Computed values

At the DFT-PBEsol level, a (1 0 1) slab of In2AlTe4 (space group I-42m) (slab thickness = 11.3 Å) shows a surface energy σ of 0.30 J/m^2.
According to DFT-r2SCAN, the (100) surface of TlNbOF4 (space group C2) (4.6 Å film) has a surface energy σ of 0.16 J/m^2.
According to DFT-r2SCAN, a (11-20) slab of CoMoP2 (space group P63/mmc) (slab thickness = 8.2 Å) has a surface energy σ of 2.43 J/m^2.
At the DFT-r2SCAN level, a (0 0 1) slab of Ti5Ru6As (space group Immm) (slab thickness = 12.9 Å) shows a surface energy σ of 2.86 J/m^2.
According to PET-OMAD-S (machine-learned potential), a (0 0 1) slab of PdAu2Cu2Zn2 (space group C2/m) (slab thickness = 12.5 Å) has a surface energy σ of 1.54 J/m^2.
According to DFT-HSE06, the (10-10) surface of CaPd2NiGa4 (space group R-3m) (3.6 Å film) (remark: doubtful: it includes the strain energy of another functional's geometry) has a surface energy σ of 1.20 J/m^2.
At the HISS level, a (0 0 1) slab of Ba3GeO (space group Pnma) (slab thickness = 11.2 Å) (remark: doubtful: it includes the strain energy of another functional's geometry) shows a surface energy σ of 0.45 J/m^2.
At the WC level, a (0 0 1) slab of La3Au2Si4 (space group C2/m) (slab thickness = 8.3 Å) (remark: doubtful: it includes the strain energy of another functional's geometry) shows a surface energy σ of 1.18 J/m^2.
At the DFT-PBEsol level, a (1 0 0) slab of LaPd7As2 (space group I4/mmm) (slab thickness = 6.2 Å) shows a surface energy σ of 1.21 J/m^2.
According to BEEF-vdW, a (0 1 0) slab of SrZnSn2 (space group P21/m) (slab thickness = 4.5 Å) (remark: doubtful: it includes the strain energy of another functional's geometry) has a surface energy σ of 0.52 J/m^2.
According to DFT-PBEsol, the (010) surface of Ag3BrI2 (space group Imm2) (13.5 Å film) has a surface energy σ of 0.09 J/m^2.
According to r2SCAN+rVV10, a (1 1 0) slab of ScRhCoIn (space group F-43m) (slab thickness = 8.8 Å) has a surface energy σ of 1.98 J/m^2.